initially bare Ru(10-10), after adsorbing 4.4 Cl per nm², removal of one surface atom as Ru(g), 0.92 nm² cell by RPBE//r²SCAN+rVV10 (remark: not checked against measurements; an upper bound; its electronic state is in doubt; r2SCAN+rVV10's magnetism here may be an artefact) → removal energy (at the easiest site found, with any ligands taken from the surface) 7.00 eV
4H-SiC(0001):H (1 ML H on the top Si layer) after substitution of 6.1 H nm⁻² by Cl, removal of one surface atom as SiCl(g), in-plane supercell area: 0.98 nm2 by RPBE//r²SCAN+rVV10 (remark: not checked against measurements; an upper bound; on the hexagonally stacked one of this polytype's two terraces) → removal energy (at the easiest site found, with any ligands taken from the surface) 7.73 eV
initially bare InP(110), after adsorbing 0.7 O per nm², removal of one surface atom as InO(g), 1.47 nm² cell by r²SCAN+rVV10 (remark: not checked against measurements; an upper bound; this coverage is unstable against its neighbours, or a lower structure was missed) → removal energy (at the easiest site found, with any ligands taken from the surface) 5.73 eV
Ge(100)-(2×1):Cl (one Cl on each dimer atom) with 3.1 Cl per nm² replaced by F, removal of one surface atom as GeF2(g), in-plane supercell area: 1.28 nm2 by r²SCAN+rVV10 (remark: not checked against measurements; an upper bound) → removal energy (at the easiest site found, with any ligands taken from the surface) 3.28 eV
clean Nb(110) surface after uptake of 3.3 F atoms/nm², removal of one surface atom as NbF3(g), in-plane supercell area: 0.92 nm2 by r²SCAN+rVV10 (remark: not checked against measurements; an upper bound) → removal energy (at the easiest site found, with any ligands taken from the surface) 7.64 eV
clean Mo(211) surface after uptake of 1.0 Br atoms/nm², removal of one surface atom as Mo(g), in-plane supercell area: 0.97 nm2 by r²SCAN+rVV10 (remark: not checked against measurements; an upper bound; its electronic state is in doubt; r2SCAN+rVV10's magnetism here may be an artefact) → removal energy (at the easiest site found, with any ligands taken from the surface) 7.08 eV
S-covered TiN(100) at a coverage of 2.8 S atoms/nm², starting from the clean surface, removal of one surface atom as TiS(g), in-plane supercell area: 0.71 nm2 by rev-vdW-DF2//r²SCAN+rVV10 (remark: not checked against measurements; a rebuilt layer, which a real surface needn't reach; an upper bound) → removal energy (at the easiest site found, with any ligands taken from the surface) 7.27 eV
Cl-covered AlN(10-10) at a coverage of 8.6 Cl atoms/nm², starting from the clean surface, removal of one surface atom as AlCl3(g), in-plane supercell area: 0.93 nm2 by rev-vdW-DF2//r²SCAN+rVV10 (remark: not checked against measurements; a rebuilt layer, which a real surface needn't reach; an upper bound) → removal energy (at the easiest site found, with any ligands taken from the surface) 3.31 eV
initially clean Si(100)-p(2×2) with buckled dimers after adsorption of 10.2 I atoms per nm², removal of one surface atom as SiI3(g), in-plane supercell area: 1.18 nm2 by RPBE//r²SCAN+rVV10 (remark: not checked against measurements; a rebuilt layer, which a real surface needn't reach; an upper bound) → removal energy (at the easiest site found, with any ligands taken from the surface) 0.15 eV
initially bare Ta(110), after adsorbing 13.0 O per nm², removal of one surface atom as TaO2(g), 0.92 nm² cell by RPBE//r²SCAN+rVV10 (remark: not checked against measurements; an upper bound) → removal energy (at the easiest site found, with any ligands taken from the surface) 5.79 eV
reconstructed hydroxylated (0001) surface of hexagonal La<sub>2</sub>O<sub>3</sub> with 10.0 of its OH groups per nm² replaced by bromine, removal of one surface atom as LaBr3(g), in-plane supercell area: 1.20 nm2 by HSE06//r²SCAN+rVV10 (remark: not checked against measurements; a rebuilt layer, which a real surface needn't reach; an upper bound) → removal energy (at the easiest site found, with any ligands taken from the surface) 5.00 eV
restructured clean m-ZrO<sub>2</sub>(001) after adsorption of 5.6 HF molecules per nm², removal of one surface atom as ZrF4(g), in-plane supercell area: 1.07 nm2 by r²SCAN+rVV10 (remark: not checked against measurements; a rebuilt layer, which a real surface needn't reach; an upper bound) → removal energy (at the easiest site found, with any ligands taken from the surface) 5.07 eV
partially F-exchanged GaN(10-10) (4.1 OH per nm² replaced by F), originally with one OH on each top Ga and one H on each top N, removal of one surface atom as GaF3(g), in-plane supercell area: 0.99 nm2 by rev-vdW-DF2//r²SCAN+rVV10 (remark: not checked against measurements; an upper bound) → removal energy (at the easiest site found, with any ligands taken from the surface) 6.29 eV
clean Ag(111) surface after uptake of 13.9 N atoms/nm², removal of one surface atom as Ag(g), in-plane supercell area: 0.86 nm2 by rev-vdW-DF2//r²SCAN+rVV10 (remark: not checked against measurements; a rebuilt layer, which a real surface needn't reach; an upper bound; the slab may be too thin) → removal energy (at the easiest site found, with any ligands taken from the surface) 3.56 eV